First-principles data

We ran TPSS on SiGe(11-20) (space group No. 156) (d_slab = 7.9 Å, hydrogen termination) and found that its conduction band minimum below the vacuum level is 3.4 eV.